DFT results

Task: estimate the HSE06 (relaxed in HSE06) result for a single N-for-O substitution in a low-density model of amorphous InGaZnO4 at 5.24 g/cm³ (at an O site originally bonded to Ga at 1.87 Å, In at 2.11 Å, In at 2.15 Å) (remark: a learned potential made the glass; not checked against measurements, and a related check on crystals missed; the RPA puts such levels lower in energy; one site in one model).
Answer: transition level below conduction band (+1/-1) 1.21 eV